Simulation summary

With AM05, we obtain for ordered KCl0.5Br0.5 (space group R-3m, #166) (+1% biaxial strain in the (0001) plane, other dimensions held) a calculated bandgap of 4.6 eV. Calculations on ordered ZrTeSe0.5S0.5 (space group P3m1, #156) with r2SCAN+rVV10 yield a calculated bandgap of 0.0 eV. Calculations on Ba2YTaS6 (space group Fm-3m) (at 4 GPa) with rSCAN yield a calculated bandgap of 0.7 eV. Calculations on ordered Na0.5Li1.5CO3 (space group C2/m, #12) (at 12 GPa) with DFT (PBE) yield a calculated bandgap of 4.3 eV. Calculations on yttrium scandium aluminum oxide (Y2ScAlO6) (space group P-6m2, #187) (at 3 GPa) with GW (G₀W₀@PBE) yield a calculated bandgap of 5.5 eV. When Li (bcc, Im-3m) is measured, the band gap is 0 eV (a metal, no gap). Calculations on hexagonal close-packed lithium with AM05 yield a calculated bandgap of 0.0 eV. Calculations on ZrSnS4 (space group P2/m) with hybrid DFT (HSE06) yield a calculated bandgap of 0.5 eV. With DFT (r2SCAN), we obtain for ordered Sn0.25Ge0.25Si0.5O2 (space group P3, #143) a calculated bandgap of 3.6 eV.